Simulation summary

At the ωB97M-V//r2SCAN+rVV10 level, a full inhibitor layer of butylphosphonic acid (bound by BuPO3H2 + OH* → PC4H10O3* + H2O) on amorphous SiO2 with 4.1 OH per nm² (1.45 nm² cell, 3.4 molecules per nm²) (remark: r2SCAN+rVV10 missed its lab check on layers' densities and losses; one patch of a glass that a learned potential made; the reference surface relaxed to a lower form; the slab has a lower form) shows a mean reaction energy per molecule of -0.80 eV and a reaction energy of putting back the most weakly held molecule of -0.82 eV.
At the DFT-r2SCAN level, an O atom (bonded to 3 Ga; 4.00 Å from the defect) at interstitial H (charge -1; as a hydroxyl; nearest metals Zn at 2.5 Å, Ga at 2.6 Å, Zn at 2.6 Å, Zn at 2.6 Å and Zn at 2.6 Å) in amorphous Ga-Zn oxide (Ga:Zn = 1:1) (remark: such values missed their lab check; a learned potential made the glass; it may ionize in a larger cell; metals trap two of the electrons, and in HSE06 such forms are almost never as stable as charge +1; includes a lasting rearrangement of the glass) shows a quadrupole coupling C_Q of ¹⁷O of 5.82 MHz and a field-gradient asymmetry η of 0.29.